Calculated properties

[r²SCAN+rVV10] perovskite strontium hafnium sulfide: work of adhesion to Ag(111) (r2SCAN+rVV10) = 0.78 J m-2, excess energy per unit area of the interface with silver (111) at the r²SCAN+rVV10 level = 1.22 J m-2, adhesion-to-cohesion ratio for contact with silver (111) at the r²SCAN-rVV10 level = 0.33